DFT results

A neutral Te antisite on the S site (Te_S) in Pb2SnS2Te in No. 164 (24-atom cell, μ_i = μ_i(pure element)) was studied in GGA-PBEsol, where its formation enthalpy equals 0.53 eV.